{"formula": "LaAuAl3Ga3", "sg": "P4mm", "xc": "WC", "remark": "doubtful: it includes the strain energy of another functional's geometry", "formation energy per atom [eV per atom]": -0.43}